Calculations on near-interfacial Si-site C in the SiO$_2$/4H-SiC(11$\bar{2}$0) system (0.6 Å into the amorphous SiO2 from interface 2, at a site bonded to 1 C + 3 O) with r2SCAN (remark: one site in one model; involves a charge that breaks a bond of the interface's own; its depth differs with its charge; the same calculation in HSE06 missed its lab check) yield a U_eff (q = -1) of 0.67 eV.
With HSE06, we obtain for P on Si's site near the interface of SiO2 on Si0.75Ge0.25(001) strained to Si (1.1 Å into the amorphous SiO2 from interface 1, at a site bonded to 4 O) (remark: one site in one model; shallow levels aren't counted) a thermodynamically stable charge state for all Fermi levels in the Si$_{0.75}$Ge$_{0.25}$ gap of 1 e.